- SnZn3O4 [Cm]: MACE-MPA-0 (machine-learned potential) volume per atom 14.0 Å³ per atom
- fcc gold, (111) surface, d_slab = 7.1 Å: PET-MAD-S 1.6 (machine-learned potential) surface energy per unit area 0.85 J m⁻²; vs experiment: Au (Fm-3m): mean surface energy = 1.41 J/m² (at melting point, in vacuum, zero creep)
- PdSeTe [Pca2₁]: GGA-PBEsol volume per atom 21.4 Å³ per atom
- ZnGeCSe [R3m], Cl_Se center, 1 of 7 replaced: PBE+D3 (remark: doubtful: it includes the strain energy of another functional's geometry) substitution energy -0.36 eV
- Ti2O, (10-10) film, about 10 Å thick, with Ge for the outermost Ti: PW91 electronic DOS in a window of about ±0.2 eV centered on the Fermi energy 0.519 states/eV per atom
- Mo3CrN4 [P-6m2], neutral Mo vacancy (site 2 of 2), 32-atom cell, from the pure elements: MACE-MPA-0 (machine-learned potential) defect formation energy 1.04 eV
- ordered Si₀.₂₅Ge₀.₇₅C [P4̄3m]: r2SCAN+D3(BJ) mixing enthalpy with respect to F4̄3m SiC and F4̄3m GeC 4.593 meV atom⁻¹
- B2 ScRu [Pm3̄m], (110) surface, d_slab = 4.5 Å: GGA-PBEsol electronic DOS in a window of about ±0.2 eV centered on the Fermi energy 1.693 states/eV per atom
- YSc2N3 [P2/m], neutral N vacancy (site 3 of 4), 24-atom cell, from the pure elements: GGA-PBE defect formation energy 3.26 eV
- TiSSe, Cl_Se center in a sheet, 1 of 12 replaced: optB88-vdW (remark: doubtful: it includes the strain energy of another functional's geometry) substitution energy -1.18 eV
- Al₃N₂P [P3m1], Cd_Al center (next to 1 N), 16.7% Cd-doped: r²SCAN electronic DOS in a window of about ±0.4 eV centered on the Fermi energy 0.145 states/eV per atom
- CsCNS [Pnma], (100) surface, 7.9 Å film: MACE-MPA-0+D3(BJ) (machine-learned potential) surface energy per unit area 0.26 J m⁻²
- ordered MoS₀.₅Se₁.₅ [P2₁/m], two-dimensional structure, 1 layer thick: GLLB-SC electron effective mass m* 0.58 m0
- zinc-blende aluminium phosphide [F4̄3m], (110) surface, d_slab = 7.8 Å: HSE06@PBE electron affinity χ 4.07 eV
- Be2TeSe [P-4m2]: GGA-PBEsol m_h* (harmonic average over directions) 0.302 m0, ω_max(Γ) of the simulation cell 590.0 cm-1, mixing enthalpy with respect to F4̄3m BeTe and F4̄3m BeSe 37.38 meV atom⁻¹
- ordered Ta₀.₅Nb₀.₅C [P6̄m2], (112̄0) surface, d_slab = 9.3 Å: GGA-PBEsol surface energy per unit area 2.47 J m⁻²
- Fe₃Co₃Ni₂Pd [P31m]: GGA-PBEsol E_form 0.06 eV per atom
- chalcopyrite copper gallium selenide, (110) surface, d_slab = 3.9 Å: GGA-PBEsol electron affinity χ 3.73 eV; vs experiment: CuGaSe2 (I-42d): electron affinity = 4 eV
- cadmium pyrovanadate [C2/m], (110) surface, d_slab = 5.5 Å: vdW-DF (remark: doubtful: it includes the strain energy of another functional's geometry) surface energy per unit area 0.51 J m⁻²
- hexagonal gadolinium(III) oxide, (0001) surface, d_slab = 11.5 Å: r²SCAN largest local spin magnetic moment μ_spin 6.750 Bohr magnetons
- Zn3STe2 [C222]: PET-MAD-S 1.6 (machine-learned potential) G_Hill 25.73 GPa, modulus of elasticity (Hill average) 66.63 GPa, ω_max(Γ) of the simulation cell 279.0 cm-1
- Co4CuAg3 [P-6m2]: optB86b-vdW total magnetic moment per atom 0.81 Bohr magnetons per atom
- Al₂In₂AsSb₃ [Amm2]: PET-OMAD-S (machine-learned potential) volume per atom 30.0 Å³ per atom
- Ti₃SnO₈ [R3̄]: MACE-MPA-0 (machine-learned potential) E_form -2.65 eV per atom
- YHfNi4 [F-43m]: SevenNet-0 (machine-learned potential) volume per atom 14.5 Å³ per atom
- ordered NbAs₀.₂₅P₀.₇₅ [Pmm2], Vac_P⁰ center (site 3 of 3), supercell size: 32 atoms: GGA-PBEsol electronic DOS in a window of about ±0.4 eV centered on the Fermi energy 0.371 states/eV per atom
- zirconium(I) chloride [R3̄m]: optB88-vdW (remark: doubtful) electronic DOS in a window of about ±0.2 eV centered on the Fermi energy 0.233 states/eV per atom
- diamond-cubic germanium, (001) surface, H-terminated 17.1 Å slab: GGA-PBEsol film thickness t between the outermost non-hydrogen atom centers 15.49 angstrom, d_min (non-H atoms only) 2.435 angstrom
- CuTaO₃ [R3̄c], (112̄0) surface, d_slab = 5.2 Å: GGA-PBEsol electron affinity χ 3.69 eV
- CaCl2, (111) film, about 8 Å thick, with I for the outermost Cl: HSE06@PBE electron affinity χ 2.15 eV
- NaLiSc₂Te₄ [P4/mmm], Br_Te center (next to 2 Na and 4 Sc), 12.5% Br-doped: GGA-PBE cell length a 6.045 angstrom, c-axis lattice parameter 5.791 angstrom, doped-site bond distance d_avg, averaged over the 6 nearest neighbours 3.026 angstrom, change in average atomic volume -0.664 %
- Pt₃NiSi₄ [P2₁/m], (010) surface, d_slab = 3.5 Å: r²SCAN surface energy per unit area 1.31 J m⁻²